Simulation summary

Task: estimate the PET-OMat-S (machine-learned potential) result for Al₃RhCo₄Ir₄ (space group P2/m, no. 10).
Answer: shear modulus (VRH average) 64.32 GPa, VRH-averaged elastic modulus E 173.7 GPa, Poisson's ratio νH in the Hill approximation 0.350, polycrystalline longitudinal sound velocity 4.694 km/s, aggregate shear-wave velocity VS 2.254 km/s and ΘD (elastic) 321.0 K